First-principles data

Q: What does HSE06 hybrid DFT give for a Si vacancy near the SiO2/4H-SiC(1-100) interface (at a depth of 1.9 Å in the 4H-SiC from interface 1, site bound to 4 C) (remark: one site in one model; this method missed its lab check)?
A: The A_iso(C-13) at the site of maximum spin density, q = -2 is 65.6 MHz.